Computed values

| Formula | Symmetry | System | measured | Functional | Remark | Result |
|---|---|---|---|---|---|---|
| Rh2NiAl3 | P4/mmm | neutral Al vacancy (14-fold site), 24-atom cell, from the pure elements | - | r2SCAN+rVV10 | - | formation enthalpy 2.65 eV |
| F<sub>6</sub>ReZn | R-3 | oxygen-for-fluorine substitution (O<sub>F</sub>), 4.17% O substitution | - | BLYP | - | net magnetic moment of the simulation cell (spin only) 9 μ_B; largest local magnetic moment (spin contribution) 2.343 μ_B |
| Bi<sub>2</sub>CuTi<sub>4</sub> | C2/c | neutral missing bismuth atom (v<sub>Bi</sub>), 28 atoms per supercell, pure elements as reference | - | r2SCAN+rVV10 | - | formation enthalpy 3.25 eV |
| InGaZnO4 | R3m | Li substituting for In, 1 in 4 | undoped InGaZnO4 (R-3m): band gap 3.5 eV (single crystal) | GGA-PBEsol | doubtful: this method may have relaxed the cell to another structure than the given one | calculated largest E<sub>g</sub> near the Fermi energy 1.658 eV; calculated energy gap between occupied and unoccupied states 0.000 eV |
| Ca<sub>3</sub>S<sub>4</sub>Sb<sub>2</sub>Te<sub>2</sub> | R-3m | phosphorus-for-sulfur substitution (P<sub>S</sub>) (next to 3 Ca and 3 Sb), site fraction 1/16 | - | r2SCAN+D3(BJ) | - | unit-cell edge length a 4.065 angstrom; cell length c 59.94 angstrom; mean distance between the dopant and its 6 nearest neighbours 2.873 angstrom; ΔV/V (per-atom volumes) -0.474 % |
| InGaTe2 | P-3m1 | sheet, 1 layer | - | HSE06+D3 | doubtful | E<sub>vac</sub> − E<sub>CBM</sub> 3.74 eV |
| A15 Cr<sub>3</sub>Pt | - | - | - | r²SCAN | - | electronic density of states near the Fermi level (within about 0.4 eV) 1.321 states/eV per atom |
| I<sub>6</sub>In<sub>2</sub>KY | R3 | neutral missing iodine atom (v<sub>I</sub>) (4-fold site), calculated in a cell of 30 atoms | - | GGA-PBEsol | - | calculated largest E<sub>g</sub> near the Fermi energy 1.769 eV; calculated energy gap between occupied and unoccupied states 0.467 eV |